Calculated properties

r2SCAN gives CrCo2Ni (R-3m) a states at the Fermi level per eV per atom of its element (Cr 3d) of 0.64, a states at the Fermi level per eV per atom of its element (Co 3d) of 0.83 and a states at the Fermi level per eV per atom of its element (Ni 3d) of 0.83.

r2SCAN gives Pd8AlSe2 (C2/m) a density of 10 g/cm³.

r2SCAN+U predicts that SrBiCoRuO6 (Pc) has a nearest neighbours (Ru–O) of 1.92 Å, a nearest neighbours (Co–O) of 2.05 Å, a nearest neighbours (Bi–O) of 2.27 Å and a nearest neighbours (Sr–O) of 2.49 Å.

r2SCAN+rVV10 gives SrLa2Se3 (Immm) a states at the Fermi level of 0.44 per eV per atom.

r2SCAN predicts that LaCdTl (P63/mmc) has a log moment slope with log volume of -2.52 and a hydrostatic bulk modulus of 50.8 GPa.

r2SCAN+U predicts that ZnV2O4 (I41/a) has a quadrupole coupling size (V) of 9.02 MHz, a highest NQR line (V) of 1.92 MHz, a field gradient Vzz (O) of 2.27 ×10²¹ V/m², a field gradient's asymmetry (O) of 0.61, a quadrupole coupling size (O) of 1.40 MHz and a highest NQR line (O) of 0.396 MHz.

r2SCAN gives Ba2Au3In4Sn (P-4m2) an electrons per atom (filled shells, In 5p) of 2.4, a band centre from the Fermi level (filled shells, In 5p) of -2.71 eV, an electrons per atom (filled shells, Sn 5s) of 1.4, a band centre from the Fermi level (filled shells, Sn 5s) of -7.37 eV, an electrons per atom (filled shells, Sn 5p) of 2.8 and a band centre from the Fermi level (filled shells, Sn 5p) of -3.07 eV.

r2SCAN predicts that Sr2CaTaO6 (P21/c) has a bulk over shear modulus of 2.08, a longitudinal sound speed of 5.79 km/s, a transverse sound speed of 3.13 km/s, a mean sound speed of 3.50 km/s, a Debye temperature of 429 K and a minimum lattice thermal conductivity of 1.1 W/(m K).

r2SCAN gives Al2TeO6 (Pnnm) an energy of formation of -2.29 eV per atom.

r2SCAN+rVV10 predicts that Cu2HfS3 (P21/m) has an electron mass within layers of 0.57 m_e, an electron density of states mass of 1.7 m_e, an effective density of conduction states at 300 K of 5.4e+19 per cm³, a distance to the next conduction band of 0.13 eV, a hole mass of 1.2 m_e and a hole mass within layers of 0.81 m_e.

r2SCAN gives Y4Al2S (C2/m) a log moment slope with log volume of 0.76 and a hydrostatic bulk modulus of 64.7 GPa.

r2SCAN predicts that Y2Au3Al (Fmmm) has an electrons per atom (filled shells, Y 4d) of 2.1, a band centre from the Fermi level (filled shells, Y 4d) of -2.63 eV, an electrons per atom (filled shells, Au 5d) of 9.6, a band centre from the Fermi level (filled shells, Au 5d) of -4.95 eV, an electrons per atom (filled shells, Al 3p) of 2.5 and a band centre from the Fermi level (filled shells, Al 3p) of -2.75 eV.